First-principles data

Within DFT-PBEsol, Rh4CoNi4 (I4/mmm) is found to have an atomic volume of 11.8 Å3/atom. The (11-20) surface of NaFeO6I (P312) (7.5 Å film) was studied in DFT-PBEsol, where its ionisation energy equals 6.89 eV.